Calculated properties

Task: estimate the PBEsol on rescaled r²SCAN geometries result for hydrogen trapped by the nitrogen vacancy in ditantalum nitride (Ta2N) (No. 162) (energetically preferred site on the N sublattice) (remark: not checked against measurements).
Answer: log10 of the vacancies per host atom needed to trap half of the H (100 °C) -9.2, log10 of the vacancies per host atom needed to trap half of the H (400 °C) -5.3 and log10 of the vacancies per host atom needed to trap half of the H (800 °C) -3.4

Task: estimate the PBEsol on rescaled r²SCAN geometries result for hydrogen trapped by the nitrogen vacancy in molybdenum mononitride (MoN) (No. 62) (remark: not checked against measurements).
Answer: log10 of the vacancies per host atom needed to trap half of the H (100 °C) -35.5, log10 of the vacancies per host atom needed to trap half of the H (400 °C) -19.9 and log10 of the vacancies per host atom needed to trap half of the H (800 °C) -12.7

Q: What does r2SCAN give for vacancy-trapped hydrogen in osmium (Os) (No. 194) (remark: not checked against measurements)?
A: The log10 of the vacancies per host atom needed to trap half of the H (100 °C) is -13.0, the log10 of the vacancies per host atom needed to trap half of the H (400 °C) is -7.3 and the log10 of the vacancies per host atom needed to trap half of the H (800 °C) is -4.7.